With rev-vdW-DF2, we obtain for the dissociation of Ta(NH)Br2* into Ta(NH)Br* and Br* on N-terminated ε-TaN(10-11) (remark: the saddle is mainly another motion than the bond's breaking) a Ta-Br distance in the transition state (breaking bond) of 2.98 Å, a magnitude of the transition state's imaginary frequency (rigid slab) of 32 cm-1, a net Bader charge on the adsorbate in the transition state of -0.36 e and a zero-point correction to the forward barrier of 0.00 eV.
Calculations on *TaBr5 + *AlH3 → *AlH3Br + *TaBr4 on Al-terminated Al3Ta(110) with rev-vdW-DF2 yield a Ta-Br distance in the transition state (breaking bond) of 2.87 Å, a Br-Al distance in the transition state (forming bond) of 3.05 Å, a magnitude of the transition state's imaginary frequency (rigid slab) of 59 cm-1, a net Bader charge on the adsorbate in the transition state of -2.79 e and a zero-point correction to the forward barrier of -0.04 eV.